Computed values

DFT-r2SCAN run on Ru₂Ni (C2/m, no. 12) finished: ⟨d⟩ from the Ru site to its 12 NNs = 2.615 Å